DFT results

We ran r2SCAN on La₅Bi₃Al₈O₂₄ (lanthanum bismuth aluminum oxide) in #146 and found that its total magnetic moment per atom is 0.00 μ_B/atom.
We ran r2SCAN on NaLaSn₆ intermetallic in #225 and found that its ΔHf is -0.30 eV/atom.